{"formula": "Si(100)-(2×1) with the dangling bond of every dimer atom saturated by one Cl", "case": "F atom (in F4Hf; bonded to Hf, and to Si of the surface) of reacted HfF4 (turned into ClF4Hf (with Cl from the slab, on Si)), coverage 0.85 × 10¹⁴ cm⁻²", "xc": "PBEsol ΔSCF on r2SCAN+rVV10 geometries", "remark": "its lab check passed, but had no case like this; other products may be lower", "F 1s BE (vs. E_vac of the adsorbate-free surface, one-point calibration to experiment) [eV]": 691.80}
{"formula": "(Al2Ga)≡N• dangling bond near the Si3N4/polar Al0.25Ga0.75N interfaces", "case": "0.8 Å into the Al0.25Ga0.75N from interface 2, the N face, (000-1), of Al0.25Ga0.75N against Si3N4, total charge 0, reaction: N-H + H′2 → N-H′ + HH′", "xc": "r2SCAN", "remark": "one path at one site in one model; an end point may not be fully relaxed; more than one step, with one saddle converged; not checked against measurements", "activation barrier in the forward direction [eV]": 0.86}
{"formula": "the intermediate in the aqueous cleavage of the Si-N bond of Si(OH)3-NHBH2 (a cluster model of SiBN) by F⁻", "case": "3 further explicit waters, etchant at 1 mol/L, associative path; at this point: adduct", "xc": "ωB97M-V/SMD//B3LYP-D4", "WBI(Si–N_leaving)": 0.65, "intrinsic atomic orbital (IAO) charge on the Si center [e]": 1.88, "partial charge on the leaving nitrogen from intrinsic atomic orbital analysis [e]": -0.95, "WBI(Si–F, new bond)": 0.45}
{"formula": "O atom loss from gaseous SOBr2 to form SBr2", "xc": "ωB97M-V//ωB97X-D3(BJ)", "remark": "not checked against measurements", "0 K bond dissociation energy [eV]": 4.13}
{"formula": "aqueous-phase deprotonation reaction [Al(C4H5O6)(H2O)4]²⁺ → [Al(C4H4O6)(H2O)4]⁺ + H⁺", "case": "ligand, in any protonation state: L-tartrate", "xc": "ωB97M-V/SMD//B3LYP-D4 with no outer waters and a literature proton hydration energy", "remark": "this method missed its lab check; the method's mean absolute error on like measurements is 4.1 log units", "ionisation constant pKa at 25 °C": -5.8, "standard Gibbs energy of reaction (Δ_rG°) at 25 °C [kJ/mol]": -33.3}
{"formula": "gas-phase dissociative electron attachment e⁻ + Ti(NMe2)3 → Ti(NMe2)2⁻ + NMe2", "xc": "B2GP-PLYP-D3(BJ)//ωB97X-D3(BJ)", "remark": "not checked against measurements; spin-contaminated", "thermodynamic threshold energy at 0 K [eV]": 3.49}
{"formula": "bixbyite indium sesquioxide", "xc": "r2SCAN", "shortest O–In interatomic distance [Å]": 2.14, "radial force constant of the shortest O–In pair [eV/Å²]": 6.1, "separation of oxygen from its 2nd nearest neighbouring indium atom [Å]": 2.19, "k_stretch(O–In) for the 2nd closest In atom to O [eV/Å²]": 4.3, "O–In distance (3rd nearest In atom) [Å]": 2.21, "k_stretch(O–In) for the 3rd nearest In [eV/Å²]": 3.6}
{"formula": "gaseous Si(NMe2)3(OH)", "case": "name: tris(dimethylamino)(hydroxy)silane", "xc": "binary-encounter-Bethe (BEB) theory on Hartree-Fock orbitals with an ωB97M-V threshold", "remark": "not checked against measurements", "⟨σ_ion v⟩ for Maxwellian electrons at kT_e = 2 eV [m³/s]": 7.2e-16, "⟨σ_ion v⟩ for Maxwellian electrons at kT_e = 3 eV [m³/s]": 5.1e-15, "⟨σ_ion v⟩ for Maxwellian electrons at kT_e = 5 eV [m³/s]": 3.2e-14, "⟨σ_ion v⟩ for Maxwellian electrons at kT_e = 10 eV [m³/s]": 1.7e-13}
{"formula": "Mo(110), with half a layer of O in threefold hollows (2×1)", "case": "band of the symmetric Mo-O stretch of O bonded to three Mo (mixed with the motion of the slab's own bonds; 8 modes per cell), 1.1 nm² cell", "xc": "PBEsol", "remark": "such values missed their lab check in r2SCAN+rVV10", "intensity-weighted harmonic frequency ΣI_iω_i/ΣI_i [cm⁻¹]": 594}
{"formula": "surface-hydroxylated m-HfO2(-111) (2.3 OH_t and 2.3 OH_br per nm²)", "case": "Cl atom (in Cl4Mo; bonded to Mo, and to Hf of the surface; Cl-Mo 2.50 Å, Cl-surface Hf 2.68 Å; one of 2 alike) of the adsorbed product of the step O-H* + MoCl5 → O-MoCl4* + HCl, coverage 0.76 × 10¹⁴ cm⁻²", "xc": "r2SCAN ΔSCF on r2SCAN+rVV10 geometries", "remark": "its lab check passed, but had no case like this; the product may have lower forms", "Cl 2p3/2 BE (vs. E_vac of the adsorbate-free surface, one-point calibration to experiment) [eV]": 203.71}
{"formula": "polar orthorhombic (Pca21) Hf0.5Zr0.5O2 with Sr on 3.12% of the cation sites and compensating vacancies on 1.56% of the O sites", "case": "zero external stress, one Zr16Hf15SrO63 SQS supercell, one domain, index 1 for the long axis and 3 for the polar axis, pointing along P relative to fluorite", "xc": "r2SCAN+rVV10", "remark": "not checked against measurements", "piezoelectric charge constant d33 [pm/V]": -2.4, "piezoelectric charge constant d31 [pm/V]": -2.0, "piezoelectric charge constant d32 [pm/V]": -3.1, "piezoelectric charge constant d15 [pm/V]": -2.7, "piezoelectric charge constant d24 [pm/V]": 6.8, "effective thin-film piezoelectric constant d33,f, clamped in plane, along c [pm/V]": -4.02}
{"formula": "Sc at the Σ5 (310)[001] symmetric tilt grain boundary in fcc Cu", "case": "one solute atom per 0.81 nm²", "xc": "r2SCAN", "remark": "this method missed its lab check", "E_seg,min (from a bulk Cu substitutional site, negative if bound) [eV]": -1.44}
{"formula": "reaction Rh(EtCp)(CO)2(g) + 7 O2(g) → Rh(s) + 7 CO2(g) + 2 CO(g) + 9/2 H2(g)", "xc": "ωB97M(2) with measured sublimation enthalpies", "remark": "the same calculation in ωB97M-V missed its lab check", "reaction enthalpy ΔH at T = 298 K [eV]": -27.76}
{"formula": "homogeneous gas-phase silylation step PtCl2(CO)2 + SiH4 → Pt(SiH3)Cl(CO)2 + HCl", "xc": "PW6B95-D3(BJ)//ωB97X-D3(BJ)", "remark": "not checked against measurements", "enthalpy of reaction at 298 K [kJ/mol]": -22.1}
{"formula": "amorphous SiO2 surface bearing 4.1 OH groups per nm²", "case": "HfI4 adsorbed on a full inhibitor layer of trimethoxy(propyl)silane (bound by Si(nPr)(OMe)3 + H* → SiC5H13O2* + CH4O; 2.8 per nm²), less one molecule per cell,, 1.45 nm² surface unit cell, gas-phase pressure of 10 Pa", "xc": "transition-state theory on r2SCAN+rVV10", "remark": "not checked against measurements; one patch of a glass that a learned potential made; the slab has a lower form; with estimated vibrations", "log10 of the equilibrium fractional coverage by the intact molecule at 250 °C, ignoring reactions": -0.5}
{"formula": "amorphous indium zinc oxide with an atomic In:Zn ratio of 5:1", "case": "Zn atom (bonded to 4 O; 2.59 Å from the defect) at interstitial H (charge -1; as H on metal; nearest metals In at 1.9 Å, In at 2.3 Å, Zn at 2.6 Å, Zn at 2.9 Å and In at 3.2 Å)", "xc": "r2SCAN", "remark": "such values missed their lab check; a learned potential made the glass; usually not the lowest form at this charge", "nuclear quadrupole coupling constant C_Q of ⁶⁷Zn [MHz]": 27.5, "quadrupolar asymmetry parameter η_Q": 0.89}
{"formula": "a-Si3N4 with 4.3 NH2/nm² and 4.3 NH/nm²", "case": "reaction GeH4 → GeH3* + H* (with the H going to the surface's N, opening one of the surface's Si-N bonds), 1.16 nm² supercell", "xc": "optB88-vdW//r2SCAN+rVV10", "remark": "not checked against measurements; its edge-sharing tetrahedra may be unusually reactive; one patch of a glass that a learned potential made; the slab has a lower form", "reaction energy to the adsorbed products, relative to the separated reactants [eV]": -0.09}
{"formula": "dysprosium-doped Hf0.5Zr0.5O2, antipolar orthorhombic phase (Pbca), 18.8% of cation sites doped, 4.69% of oxygen sites vacant as compensation", "case": "cell and ions relaxed to zero stress, single Hf13Zr13Dy6O61 SQS cell", "xc": "r2SCAN", "remark": "not checked against measurements; the polar phase is strongly distorted; a more distorted form of the stress-free polar phase is lower; the antipolar phase is strongly distorted; a more distorted form of the stress-free antipolar phase is lower", "total energy relative to the ferroelectric orthorhombic phase (Pca21) [meV per formula unit]": -19.9}
{"formula": "a-InGaZnO4 (cooling rate 3 K/ps)", "case": "O atom (bonded to 2 In and 1 Ga; to 1 In and 1 Ga without the defect; 3.52 Å from the defect) at an O vacancy (charge +2; the missing O was bonded to 2 In, 1 Ga and 1 Zn; nearest metals In at 2.3 Å, Zn at 2.4 Å, In at 2.4 Å, Ga at 2.7 Å and Zn at 3.2 Å)", "xc": "r2SCAN", "remark": "not checked against measurements; a learned potential made the glass; without the cell's charged background, about 0.2 eV higher per unit of positive charge; with the core hole its sign may differ", "initial-state O 1s core-level binding energy shift relative to the O average in the defect-free film [eV]": -0.10, "initial-state O 1s core-level shift (CLS) from the same atom's binding energy in the pristine structure [eV]": 0.55}
{"formula": "otherwise clean silicon(001)-2×1 with one germanium atom in the nearest like top site not bonded to the site", "case": "reaction SiH3* → SiH2* + H* (decomposition of an adsorbed fragment; the group's H moves to a surface Si atom that is three or more bonds from its site, and its Si atom bonds to a surface Ge atom that is two bonds from its site) at the two atoms of one dimer (Si-SiH3 and Si-H), 2.36 nm² surface cell", "xc": "HSE06-D3(BJ)//r2SCAN+rVV10", "remark": "not checked against measurements", "reaction energy ΔE [eV]": -0.31, "reaction energy to the product at the most stable site found [eV]": -0.84}
{"formula": "pristine Ru(0001) slab", "case": "band of the Ru-Mo stretch of Mo bonded to five F and three Ru (mixed with the skeletal bend at Mo bonded to five F and three Ru; motion of the slab's own bonds; one mode per cell) at the reacting site after the step MoF6 → MoF5* + F*, cell area 1.0 nm²", "xc": "rev-vdW-DF2", "remark": "the product may have lower forms", "avg. bond length (stretching bonds) [Å]": 2.286}
{"formula": "rutile TiO2", "sg": "P42/mnm", "case": "interstitial H, charge +1, atom: O with 1 H at 0.98 Å and 3 Ti at 2.11 to 2.13 Å, 1.0 Å from the defect", "xc": "r2SCAN", "net Bader charge on O in the ground state [e]": -1.32, "defect-induced change in the Bader charge on oxygen [e]": -0.15}
{"formula": "short-circuited MoN/wz-Ga0.67Sc0.33N/MoN heterostructure (Mo-terminated electrodes, all layers (0001)-oriented)", "case": "8 cation planes thick, ordered alloy with zigzag chains of the rarer cation, NiAs-type MoN strained to fit the film, single domain", "xc": "PBEsol with a finer k-mesh on r2SCAN+rVV10 geometries", "remark": "the same calculation in r2SCAN+rVV10 missed its lab check; an interface reacted; includes any change in the interface's bonding", "change in the interfacial barrier E_C − E_F on ferroelectric switching (P away from minus toward the electrode) [eV]": 0.01}
{"formula": "Al2Ti", "sg": "Cmmm, #65", "case": "hop of a host Ti atom into an adjacent Ti vacancy, initial and final sites 3.99 Å apart, fractional Δr = (0, 0, 1), lattice parameter a smaller than b", "xc": "PBEsol", "remark": "not checked against measurements", "migration barrier [eV]": 5.49}
{"formula": "the gas-phase dissociation Sn(acac)2 → Sn(acac) + acac", "case": "acac: acetylacetonato", "xc": "ωB97M-V//ωB97X-D3(BJ)", "remark": "not checked against measurements", "0 K bond dissociation energy [eV]": 3.63}
{"formula": "slab model of the orthorhombic Pca21 Hf0.5Zr0.5O2 (100) surface (free-standing, 6 cation layers)", "case": "polar axis c, Hf and Zr in alternate planes, 1×2 cell, bare, doped with 2 La for Hf and 1 O vacancy per 51 Å² cell, dopants in the second cation layer at the face with the lower vacuum level before doping", "xc": "LDA on r2SCAN+rVV10 geometries", "remark": "the same calculation in r2SCAN+rVV10 missed its lab check; the doped film is only metastable with the dopants in the middle", "segregation energy relative to the film center (negative if favorable) [eV per La]": -0.234}
{"formula": "trivalent Si center back-bonded to two Si atoms and one O atom near the interface of Si(001)/SiO2/HfO2", "case": "0.5 Å into the Si from interface 4, the lower (001) face of Si against SiO2, total charge 0, reaction: Si-H + HCl → Si-Cl + H2", "xc": "RPBE + transition-state theory with a kT/h prefactor", "remark": "one path at one site in one model; not checked against measurements", "log10 of the ZPE-corrected forward rate constant in s⁻¹ at 125 °C": 3.0, "log10 of the ZPE-corrected forward rate constant in s⁻¹ at 400 °C": 7.3, "log10(k_rev/s⁻¹) with zero-point energy correction at 125 °C": -1.9, "log10(k_rev/s⁻¹) with zero-point energy correction at 400 °C": 4.4}
{"formula": "SiF3/W(110) adsorption system", "xc": "rev-vdW-DF2", "net QTAIM charge on the adsorbate [e]": -0.57, "work function shift on adsorption at 1 adsorbate per 1.14 nm² [eV]": 0.33, "highest harmonic wavenumber of the adsorbate [cm⁻¹]": 865}
{"formula": "wurtzite-type ZnO containing Ga at 8.33% of cation sites and charge-balancing cation vacancies at 4.17% of cation sites", "case": "0 GPa, Zn42Ga4O48 quasirandom supercell, single configuration, one polar domain", "xc": "HSE06", "remark": "not checked against measurements", "piezoelectric constant e33 [C/m²]": 1.17, "piezoelectric constant e31 [C/m²]": -0.54, "piezoelectric constant e15 [C/m²]": -0.41, "e31,f [C/m²]": -1.09}
{"formula": "hydrogenated amorphous silicon carbonitride (SiCN:H) with 21% H (modelled as Si46N32C26H28)", "case": "one Ar atom, at one cell's lowest site, centred 2.52 Å from the nearest atom of the undisturbed glass, closest contact Ar to H 2.58 Å", "xc": "rev-vdW-DF2 on r2SCAN+rVV10 geometries", "remark": "not checked against measurements; the glass is a bond-switching model", "dissolution energy (referenced to the free gas, negative if favorable) [eV]": -0.13}
{"formula": "2H-tungsten disulphide", "case": "cobalt replacing tungsten, using elemental reference phases for the atomic chemical potentials", "xc": "HSE06", "remark": "a hybrid suits this metal reservoir poorly; not checked against measurements", "defect formation energy at mid-gap [eV]": 3.72, "equilibrium charge state for a mid-gap Fermi level [e]": -1, "ΔE_f(q = 0) with the Fermi energy at the VBM [eV]": 4.02, "ΔE_f(q = -1) with the Fermi energy at the VBM [eV]": 4.52, "ΔE_f(q = -2) with the Fermi energy at the VBM [eV]": 5.54}
{"formula": "gas-phase elimination of atomic fluorine from ReO2F3⁺ yielding ReO2F2⁺", "xc": "ωB97M-V//ωB97X-D3(BJ)", "remark": "not checked against measurements", "dissociation energy (T = 0 K) [eV]": 0.64}